Computed values

The (100) surface of Pd2CuIn (I4/mmm) (8.1 Å film) was studied in vdW-DF3-opt1, where its electron work function equals 4.71 eV. the LaAu$_2$GaSi (1 0 0) surface (P4/nmm, No. 129) (4.3 Å thin film) was studied in DFT (PBEsol), where its mean density of states in a window of roughly ±0.2 eV centred on E$_F$ equals 0.829 states/eV per atom. Within r2SCAN meta-GGA, a Ba substitutional on Rb in RbCuO$_2$ (C2/c, No. 15) (1-in-8 replacement) is found to have a net μ$_{spin}$ per cell of 1 Bohr magnetons and a largest on-site spin moment of 0.285 Bohr magnetons. Ag substituting for Ir in LaIrNi2 (R3m) (1 in 8) was studied in rev-vdW-DF2, where its mean density of states in a window of roughly ±0.4 eV centred on E$_F$ equals 0.872 states/eV per atom. A sheet of PtSnMoS6 (P312) (1 layer) was studied in DFT-LDA (remark: doubtful: it includes the strain energy of another functional's geometry), where its ΔE$_f$ equals -0.46 eV atom⁻¹. Within r²SCAN+D3(BJ), a neutral Y vacancy (9-fold site) in Y$_2$I$_3$ (C2/m, No. 12) (30 atoms/cell) (remark: doubtful) is found to have a net μ$_{spin}$ per cell of 3 Bohr magnetons. CuSn$_2$As$_3$ (Cc, No. 9) was studied in r2SCAN meta-GGA, where its length of lattice vector a equals 7.212 Å, its b-axis length equals 12.49 Å, its lattice parameter c equals 7.232 Å, its crystal density equals 5.692 g cm⁻³, its mean NN distance equals 2.457 Å and its conventional unit cell angle β equals 109.6 degrees. Within HSE06 hybrid DFT, a neutral S vacancy (site 4 of 4) in CdZn7S6Te2 (Cm) (32-atom cell, from the pure elements) (remark: doubtful: it includes the strain energy of another functional's geometry) is found to have a defect formation energy of 3.94 eV.